| formula | method | remark | migration barrier of the Ag interstitial or interstitialcy (along [001]) [eV] | migration barrier of the Ag interstitial or interstitialcy (along [1-30]) [eV] |
|---|---|---|---|---|
| diffusion of silver along the Σ5 (310)[001] symmetrical tilt grain boundary in body-centered cubic molybdenum | GGA-PBEsol | the same calculation in r2SCAN missed its lab check | 0.66 | 0.83 |